A (110)-oriented surface of Co2ZnAl3 in P4/mmm, No. 123 (8.1 Å thin film) was studied in HSEsol, where its net moment equals 0.40 μB/atom. Within GAM, Ti3Co3NiPtAl2 in Cm is found to have a net moment of 0.17 μB/atom. Within r2SCAN, a (0001)-oriented surface of Co4Ni3 in P6_3/m, No. 176 (9.9 Å thin film) is found to have a net moment of 1.37 μB/atom. Within PBEsol, the (110) surface of Co8Si in I4/mmm (15.6 Å film) is found to have a net moment of 1.27 μB/atom.